Within DFT-r2SCAN, YMnGa$_4$ (space group Cmcm) is found to have a plasma frequency of 3.45 eV, an rms band velocity at the Fermi level of 4.40 ×10⁵ m/s, a ρλ of 19.8 ×10⁻¹⁶ Ω m², a minimum plasma energy ħω_p of 2.71 eV, a max. plasma freq. of 4.26 eV and a ρ × λ (best axis) of 13.6 ×10⁻¹⁶ Ω m².

Within DFT-r2SCAN, La$_2$Pd$_3$Al$_9$ (space group C2/c) is found to have a plasma frequency of 1.96 eV, an rms band velocity at the Fermi level of 2.50 ×10⁵ m/s, a ρλ of 36.2 ×10⁻¹⁶ Ω m², a minimum plasma energy ħω_p of 1.69 eV, a max. plasma freq. of 2.23 eV and a ρ × λ (best axis) of 28.5 ×10⁻¹⁶ Ω m².

ScFePd4Ga2 (space group P4/mmm) was studied in DFT-r2SCAN, where its plasma frequency equals 3.76 eV, its rms band velocity at the Fermi level equals 3.85 ×10⁵ m/s, its ρλ equals 15.9 ×10⁻¹⁶ Ω m², its minimum plasma energy ħω_p equals 2.77 eV, its max. plasma freq. equals 4.17 eV and its ρ × λ (best axis) equals 13.1 ×10⁻¹⁶ Ω m².

Y2CoNiSn4 (space group Pm) was studied in DFT-r2SCAN, where its plasma frequency equals 1.78 eV, its rms band velocity at the Fermi level equals 3.16 ×10⁵ m/s, its ρλ equals 55.7 ×10⁻¹⁶ Ω m², its minimum plasma energy ħω_p equals 1.30 eV, its max. plasma freq. equals 2.06 eV and its ρ × λ (best axis) equals 46.3 ×10⁻¹⁶ Ω m².